Simulation summary

V₂FePt₅ (P4̄m2, #115)
functional: PBEsol+DMFT
largest long-lived d-shell local moment in the paramagnetic state: 1.861 Bohr magnetons
largest instantaneous d-shell magnetic moment: 2.414 Bohr magnetons
m*/m_band: 2.204

TaMoSi (Pnma, #62)
functional: PBEsol+DMFT
largest long-lived d-shell local moment in the paramagnetic state: 0.125 Bohr magnetons
largest instantaneous d-shell magnetic moment: 1.718 Bohr magnetons
m*/m_band: 1.065

O1-NiO2 (P-3m1), -3% uniaxial strain along [0001]
functional: PBEsol+DMFT
largest long-lived d-shell local moment in the paramagnetic state: 0.039 Bohr magnetons
largest instantaneous d-shell magnetic moment: 1.192 Bohr magnetons

Ni₂CuS₆ (C2/m, #12)
functional: PBEsol+DMFT
largest long-lived d-shell local moment in the paramagnetic state: 0.354 Bohr magnetons
largest instantaneous d-shell magnetic moment: 1.100 Bohr magnetons
m*/m_band: 1.599

VWZn (P3m1)
functional: PBEsol+DMFT
largest long-lived d-shell local moment in the paramagnetic state: 0.268 Bohr magnetons
largest instantaneous d-shell magnetic moment: 1.883 Bohr magnetons
m*/m_band: 1.197

Mn₅CuGe₂ (Amm2, #38), under uniaxial strain of -3% in the [010] direction, other dimensions fixed
functional: PBEsol+DMFT
largest long-lived d-shell local moment in the paramagnetic state: 2.768 Bohr magnetons
largest instantaneous d-shell magnetic moment: 3.138 Bohr magnetons

MoAu₄ (C2/m, #12)
functional: PBEsol+DMFT
largest long-lived d-shell local moment in the paramagnetic state: 1.534 Bohr magnetons
largest instantaneous d-shell magnetic moment: 2.363 Bohr magnetons

Fe₃CoMnNi (P4mm, #99), biaxially strained by +0.8% in the (001) plane
functional: PBEsol+DMFT
largest long-lived d-shell local moment in the paramagnetic state: 2.333 Bohr magnetons
largest instantaneous d-shell magnetic moment: 2.631 Bohr magnetons

L12 FePd₃, uniaxial strain ε = -1.6% along [110]
functional: PBEsol+DMFT
largest long-lived d-shell local moment in the paramagnetic state: 2.971 Bohr magnetons
largest instantaneous d-shell magnetic moment: 3.081 Bohr magnetons

Au₃VS₃Te (R3m, #160)
functional: PBEsol+DMFT
largest long-lived d-shell local moment in the paramagnetic state: 0.071 Bohr magnetons
largest instantaneous d-shell magnetic moment: 1.790 Bohr magnetons

MoW₃S₇Te (P3m1, #156)
functional: PBEsol+DMFT
largest long-lived d-shell local moment in the paramagnetic state: 0.000 Bohr magnetons
largest instantaneous d-shell magnetic moment: 1.729 Bohr magnetons

FePt₄PdSb (P4/mmm, #123)
functional: PBEsol+DMFT
largest long-lived d-shell local moment in the paramagnetic state: 3.051 Bohr magnetons
largest instantaneous d-shell magnetic moment: 3.161 Bohr magnetons

MoInOF₂ (P4/mmm, #123)
functional: PBEsol+DMFT
largest long-lived d-shell local moment in the paramagnetic state: 1.481 Bohr magnetons
largest instantaneous d-shell magnetic moment: 2.030 Bohr magnetons
m*/m_band: 3.104

VMoS₂Se₂ (R3m, #160), biaxially strained by -1.6% in the (0001) plane
functional: PBEsol+DMFT
largest long-lived d-shell local moment in the paramagnetic state: 0.485 Bohr magnetons
largest instantaneous d-shell magnetic moment: 1.835 Bohr magnetons
m*/m_band: 1.457

TiIr₂Ni (I4̄m2, #119), constrained to the TiCo₂Ni lattice
functional: PBEsol+DMFT
largest long-lived d-shell local moment in the paramagnetic state: 0.087 Bohr magnetons
largest instantaneous d-shell magnetic moment: 1.588 Bohr magnetons
m*/m_band: 1.094

NiPtF6 (R-3)
functional: PBEsol+DMFT
largest long-lived d-shell local moment in the paramagnetic state: 1.901 Bohr magnetons
largest instantaneous d-shell magnetic moment: 1.930 Bohr magnetons

Mn₃CoNi₄ (P4/mmm, #123), biaxially strained by +1.5% in the (001) plane
functional: PBEsol+DMFT
largest long-lived d-shell local moment in the paramagnetic state: 2.649 Bohr magnetons
largest instantaneous d-shell magnetic moment: 3.076 Bohr magnetons

Fe6InSb (P4/mmm), +3.6% biaxial strain in the (001) plane
functional: PBEsol+DMFT
largest long-lived d-shell local moment in the paramagnetic state: 2.247 Bohr magnetons
largest instantaneous d-shell magnetic moment: 2.559 Bohr magnetons

CoAgSn₆ (R3̄, #148)
functional: PBEsol+DMFT
largest long-lived d-shell local moment in the paramagnetic state: 0.138 Bohr magnetons
largest instantaneous d-shell magnetic moment: 1.321 Bohr magnetons
m*/m_band: 1.118

MgMnCoPt (P4̄3m, #215)
functional: PBEsol+DMFT
largest long-lived d-shell local moment in the paramagnetic state: 3.575 Bohr magnetons
largest instantaneous d-shell magnetic moment: 3.721 Bohr magnetons

Ru₂CoSi (F4̄3m, #216), constrained to the Fe₂CoSi lattice
functional: PBEsol+DMFT
largest long-lived d-shell local moment in the paramagnetic state: 0.729 Bohr magnetons
largest instantaneous d-shell magnetic moment: 1.552 Bohr magnetons
m*/m_band: 1.829

NbS (P-6m2), +1% biaxial strain in the (10-10) plane
functional: PBEsol+DMFT
largest long-lived d-shell local moment in the paramagnetic state: 0.111 Bohr magnetons
largest instantaneous d-shell magnetic moment: 1.721 Bohr magnetons
m*/m_band: 1.122

Co₃Ge₂ (R3̄m, #166)
functional: PBEsol+DMFT
largest long-lived d-shell local moment in the paramagnetic state: 0.282 Bohr magnetons
largest instantaneous d-shell magnetic moment: 1.417 Bohr magnetons
m*/m_band: 1.544

Ti2Ag (I4/mmm)
functional: PBEsol+DMFT
largest long-lived d-shell local moment in the paramagnetic state: 0.108 Bohr magnetons
largest instantaneous d-shell magnetic moment: 1.681 Bohr magnetons
m*/m_band: 1.176